Computed values

Calculations on rhombohedral Ag₃AuS₂ in #166 with DFT-HSE06 yield a theoretical band gap of 2.79 eV. Calculations on orthorhombic Sb₂O₅ in #43 ((001) plane strained biaxially by +2%) with DFT-HSE06 yield a theoretical band gap of 2.46 eV. Experimentally, Sb2O5 (phase not stated) has a band gap of 3.0 eV (anodic passive film on the metal). With DFT-HSE06, we obtain for orthorhombic Ca₂PbTe₃ in #71 a theoretical band gap of 2.19 eV. With OFR2, we obtain for orthorhombic ScGeSe₃ in #36 ((010)-plane biaxial strain: +1%, cell clamped out of plane) a theoretical band gap of 0.00 eV. Calculations on tetragonal RbLiCdS₂ in #119 with DFT-HSE06 yield a theoretical band gap of 3.04 eV. With AM05, we obtain for rhombohedral ordered Cd₀.₅Zn₁.₅SnO₄ in #166 a theoretical band gap of 0.39 eV. Calculations on AuAg2Sn in P3m1 with DFT-HSE06 yield a theoretical band gap of 0.00 eV. Calculations on cubic TiV₃CN₃ in #221 with DFT-r2SCAN yield a theoretical band gap of 0.00 eV. Calculations on rhombohedral PdSnF₆ in #166 with PBEsol0 yield a theoretical band gap of 2.99 eV. Calculations on cubic RbAu in #225 with DFT-HSE06 yield a theoretical band gap of 2.77 eV. With r2SCAN+D3(BJ)-ATM, we obtain for orthorhombic Rb₄I₃BrF₄ in #38 a theoretical band gap of 1.85 eV. Calculations on SrGaB2S3O3 in P1 with TM yield a theoretical band gap of 0.00 eV. Calculations on In3P2As in P3m1 with QSGW yield a theoretical band gap of 1.19 eV. With DFT-PBEsol, we obtain for tetragonal YNbO4 in I41/a (+1.5% uniaxial strain along [001], other dimensions held) a theoretical band gap of 3.87 eV. Experimentally, unstrained YNbO4 (C2/c) has a band gap of 4.1 eV. Calculations on monoclinic HgBiOTe in #5 with TASK yield a theoretical band gap of 0.44 eV. With DFT-HSE06, we obtain for monoclinic Ba₄SbICl₄ in #8 (+0.5% [010] uniaxial strain) a theoretical band gap of 2.29 eV. Calculations on alpha-Ga₂O₃ (+3% [11̄00] uniaxial strain) with RS-DDH yield a theoretical band gap of 5.15 eV. When unstrained Ga2O3 (α, corundum, R-3c) is measured, the band gap is 5.1 eV. Calculations on CsMgAgSe2 in Cmme with DFT-PBEsol yield a theoretical band gap of 2.16 eV. With DFT-PBEsol, we obtain for tetragonal ordered Ga₀.₇₅Al₀.₂₅P in #115 ((001) plane strained biaxially by +1.5%) a theoretical band gap of 1.25 eV. With DFT-HSE06, we obtain for tetragonal LaPtIn₃ in #107 ((001) plane strained biaxially by +2%) a theoretical band gap of 0.00 eV. Calculations on cubic ordered Cd₀.₇₅Zn₀.₂₅S in #215 (1.5 GPa) with B3LYP yield a theoretical band gap of 2.69 eV. With DFT-HSE06, we obtain for orthorhombic Li₃Ti₃Ir₃SnSi₂ in #44 a theoretical band gap of 1.83 eV. With DFT-HSE06, we obtain for trigonal Ta₄NbTiC₃ in #156 a theoretical band gap of 0.00 eV. With HSE06+D3, we obtain for trigonal HfAs₂O₆F₂ in #164 a theoretical band gap of 5.90 eV.